DFT results

We ran HSE06 on r2SCAN geometries on an O atom (bonded to 3 In and 1 Zn; 3.86 Å from the defect) at interstitial H (charge -1; as a hydroxyl; nearest metals Zn at 2.2 Å, In at 2.4 Å, In at 2.6 Å, In at 2.7 Å and Ga at 3.0 Å) in amorphous phase of In-Ga-Zn-O with 3:1:2 cation stoichiometry (remark: such values missed their lab check; a learned potential made the glass; metals trap two of the electrons, and in HSE06 such forms are almost never as stable as charge +1) and found that its ¹⁷O C_Q is 3.65 MHz. When an O atom (bonded to 2 In and 2 Zn; 3.05 Å from the defect) at an O vacancy (charge 0; the missing O was bonded to 2 In, 1 Ga and 1 Zn; nearest metals Ga at 1.7 Å, In at 2.1 Å, In at 2.4 Å, Zn at 2.7 Å and Zn at 2.9 Å) in amorphous phase of In-Ga-Zn-O with 2:1:3 cation stoichiometry is calculated with r2SCAN meta-GGA (remark: such values missed their lab check; a learned potential made the glass; it may ionize in a larger cell; the sign means little, as η is near 1), the ¹⁷O C_Q is -3.21 MHz and the asymmetry η_Q of the quadrupole coupling tensor is 0.91. We ran HSE06 on r2SCAN geometries on an O atom (bonded to 1 In and 2 Zn; to 1 In and 3 Zn without the defect; 1.68 Å from the defect) at an O vacancy holding two H (charge +2; as one H on metal and a hydroxyl; the missing O was bonded to 3 In; nearest metals In at 1.8 Å, In at 2.5 Å, In at 2.7 Å, Zn at 3.3 Å and In at 3.5 Å) in amorphous phase of In-Ga-Zn-O with 3:1:1 cation stoichiometry (remark: such values missed their lab check; a learned potential made the glass) and found that its ¹⁷O C_Q is -4.46 MHz. When an O atom (bonded to 2 In and 1 Ga; 3.38 Å from the defect) at an O vacancy holding one H (charge -1; as H on metal; the missing O was bonded to 3 In; nearest metals In at 1.6 Å, In at 2.1 Å, Ga at 3.1 Å, In at 3.5 Å and In at 3.6 Å) in amorphous oxide of In and Ga in the atomic ratio 1:1 is calculated with r2SCAN meta-GGA (remark: such values missed their lab check; a learned potential made the glass; it may ionize in a larger cell; metals trap two of the electrons, and in HSE06 such forms are almost never as stable as charge +1), the ¹⁷O C_Q is 4.43 MHz and the asymmetry η_Q of the quadrupole coupling tensor is 0.45. When an O atom (bonded to 2 In and 2 Ga; 3.79 Å from the defect) at interstitial H (charge -1; as a hydroxyl; nearest metals Ga at 2.4 Å, Ga at 2.5 Å, Ga at 2.9 Å, In at 3.1 Å and Ga at 3.3 Å) in amorphous In-Ga-Zn oxide (In:Ga:Zn = 1:4:1) is calculated with LAK on r2SCAN geometries (remark: such values missed their lab check; a learned potential made the glass; metals trap two of the electrons, and in HSE06 such forms are almost never as stable as charge +1), the ¹⁷O C_Q is -2.05 MHz. When an O atom (of a hydroxyl; neighbours In at 2.09 Å (which has 5 O), In at 2.40 Å (4 O), In at 2.49 Å (6 O); H at 0.982 Å; 0.98 Å from the defect) at interstitial H (charge -1; as a hydroxyl; nearest metals In at 2.7 Å, In at 2.8 Å, In at 2.9 Å, In at 3.0 Å and In at 3.1 Å) in amorphous In2O3 is calculated with LAK on r2SCAN geometries (remark: such values missed their lab check; a learned potential made the glass; it may ionize in a larger cell; metals trap two of the electrons, and in HSE06 such forms are almost never as stable as charge +1; the sign means little, as η is near 1), the ¹⁷O C_Q is -4.95 MHz and the asymmetry η_Q of the quadrupole coupling tensor is 0.75. When an O atom (bonded to 1 In and 1 Ga; to 1 In and 2 Ga without the defect; 1.69 Å from the defect) at an O vacancy holding two H (charge +2; as one H on metal and a hydroxyl; the missing O was bonded to 2 Ga and 1 Zn; nearest metals Ga at 1.8 Å, Ga at 1.9 Å, Zn at 2.1 Å, Ga at 2.5 Å and Ga at 3.7 Å) in amorphous phase of In-Ga-Zn-O with 2:1:1 cation stoichiometry is calculated with r2SCAN meta-GGA (remark: such values missed their lab check; a learned potential made the glass), the ¹⁷O C_Q is -4.70 MHz and the asymmetry η_Q of the quadrupole coupling tensor is 0.48. When an O atom (neighbours Ga at 1.82 Å (which has 5 O), Ga at 1.83 Å (5 O), Zn at 1.97 Å (4 O); 2.44 Å from the defect) at an O vacancy holding two H (charge 0; as two H on metals; the missing O was bonded to 2 Ga and 2 Zn; nearest metals Zn at 1.8 Å, Ga at 2.0 Å, Ga at 2.1 Å, Zn at 2.3 Å and Ga at 3.3 Å) in amorphous oxide of Ga and Zn in the atomic ratio 5:1 is calculated with r2SCAN meta-GGA (remark: such values missed their lab check; a learned potential made the glass), the ¹⁷O C_Q is 5.20 MHz and the asymmetry η_Q of the quadrupole coupling tensor is 0.39. When an O atom (bonded to 1 In, 2 Ga and 1 Zn at 1.88 to 2.23 Å) in a-InGaZnO4 at a low density of 4.75 g/cm³ (quenched structure 4, no defects) is calculated with r2SCAN with semicore states (remark: such values missed their lab check; a learned potential made the glass), the ¹⁷O C_Q is 3.93 MHz. When an O atom (bonded to 2 In and 2 Zn; 3.70 Å from the defect) at interstitial H (charge +1; as a hydroxyl; nearest metals In at 2.6 Å, In at 2.6 Å, In at 2.7 Å, In at 2.8 Å and Zn at 3.5 Å) in amorphous In-Ga-Zn oxide (In:Ga:Zn = 5:1:6) is calculated with LAK on r2SCAN geometries (remark: such values missed their lab check; a learned potential made the glass; includes a lasting rearrangement of the glass), the ¹⁷O C_Q is -1.59 MHz. We ran LAK on r2SCAN geometries on an O atom (bonded to 2 Ga and 1 Zn; 3.54 Å from the defect) at an O vacancy (charge 0; the missing O was bonded to 2 Ga and 1 Zn; nearest metals Ga at 1.5 Å, Ga at 1.8 Å, Zn at 2.7 Å, Ga at 3.4 Å and Zn at 3.5 Å) in amorphous In-Ga-Zn oxide (In:Ga:Zn = 1:3:2) (remark: such values missed their lab check; a learned potential made the glass) and found that its ¹⁷O C_Q is 4.25 MHz. When an O atom (bonded to 3 In at 2.00 to 2.16 Å) (the lower in coupling of 2 such) in amorphous phase of In-Ga-Zn-O with 3:2:1 cation stoichiometry (quenched structure 1, no defects) is calculated with HSE06 on r2SCAN geometries (remark: such values missed their lab check; a learned potential made the glass), the ¹⁷O C_Q is 5.50 MHz.